First-principles data

Formula  Symmetry  Method  Bulk modulus [GPa]
Cs2Li4PSb  Pmm2  HSEsol+SOC  20